First-principles data

At the PBEsol level, hcp Pt (P63/mmc) shows a D(E) averaged from about 0.2 eV below to about 0.2 eV above EF of 1.715 states/eV per atom and a ⟨vF⟩ of 3.548 10⁵ m/s.
According to SCAN, Nb2Se3 (P21/m) (-1.5% biaxial strain in the (001) plane) has a D(E) averaged from about 0.2 eV below to about 0.2 eV above EF of 0.456 states/eV per atom.
According to PBE+D3(BJ), beta-In2Se3 (R-3m) (ε_biax = +3% in the (0001) plane) has a D(E) averaged from about 0.2 eV below to about 0.2 eV above EF of 0.123 states/eV per atom, a strain energy per atom of 13.80 meV/atom and an average in-plane stress (σxx + σyy)/2 (tensile > 0) of 2.974 GPa.
According to r²SCAN, GaInNAs (P3m1) has a D(E) averaged from about 0.2 eV below to about 0.2 eV above EF of 0.117 states/eV per atom.
According to LDA, SnGe (R-3m) has a D(E) averaged from about 0.2 eV below to about 0.2 eV above EF of 0.171 states/eV per atom.
According to PBE, Ru3CoSi4 (Pm) (-1.5% [100] uniaxial strain) has a D(E) averaged from about 0.2 eV below to about 0.2 eV above EF of 0.640 states/eV per atom, a spin polarization around the Fermi energy of -4.73 %, a maximum spin magnetic moment on a single atom of 0.492 μ_B, a strain energy per atom of 2.792 meV/atom and an applied uniaxial stress (σ > 0 for tension) of -4.396 GPa.
According to r²SCAN, HgSnSeTe (Pmm2) (+4.5% [010] uniaxial strain, lateral dimensions fixed) has a D(E) averaged from about 0.2 eV below to about 0.2 eV above EF of 0.184 states/eV per atom, a ⟨vF⟩ of 6.379 10⁵ m/s, a strain energy per atom of 15.27 meV/atom and an applied uniaxial stress (σ > 0 for tension) of 3.363 GPa.
According to r²SCAN, Al3Ni (R-3m) has a D(E) averaged from about 0.2 eV below to about 0.2 eV above EF of 0.292 states/eV per atom and a ⟨vF⟩ of 7.016 10⁵ m/s.
According to PBEsol+SOC, Si2CGe (P-4m2) has a D(E) averaged from about 0.2 eV below to about 0.2 eV above EF of 0.221 states/eV per atom and a ⟨vF⟩ of 5.214 10⁵ m/s.
At the LDA level, AuCu3As2 (P-4m2) shows a D(E) averaged from about 0.2 eV below to about 0.2 eV above EF of 0.342 states/eV per atom.
According to PBE, Pt3Ge2 (Cmcm) (+1.2% [010] uniaxial strain) has a D(E) averaged from about 0.2 eV below to about 0.2 eV above EF of 0.395 states/eV per atom.
At the PBE level, NbV3C4 (Cmmm) shows a D(E) averaged from about 0.2 eV below to about 0.2 eV above EF of 0.506 states/eV per atom.